Simulation summary

hybrid DFT (HSE06) gives SO2 (sulphur dioxide) (Aea2, orthorhombic) a calculated Eg of 4.1 eV.
DFT (r2SCAN) gives MgGaAlO4 (P4122) a formation enthalpy of -2.8 eV atom⁻¹.